Calculated properties

CF adsorbed on bare Ru(0001), coverage 0.99 per nm², intact
functional: rev-vdW-DF2
shortest interfacial C-Ru bond, adsorbate C to substrate Ru: 2.02 Å

benzotriazole adsorbed on bare RuAl(110), coverage 1.00 per nm², intact
functional: rev-vdW-DF2
shortest interfacial C-Ru bond, adsorbate C to substrate Ru: 2.19 Å